Within DFT (PBEsol), monoclinic Mg₄Sn₂S₃Se₃ in No. 8 is found to have a formation energy from the elements of -1.00 eV atom⁻¹. cubic NbRh₃B in No. 221 was studied in r2SCAN meta-GGA, where its formation energy from the elements equals -0.29 eV atom⁻¹. Within MACE-MPA-0 (machine-learned potential), tetragonal Co₄PtPd₂Ni₃ in No. 99 is found to have a formation energy from the elements of 0.04 eV atom⁻¹. tetragonal BaMgAg₅P₂ in No. 123 was studied in MACE-MPA-0 (machine-learned potential), where its formation energy from the elements equals -0.31 eV atom⁻¹.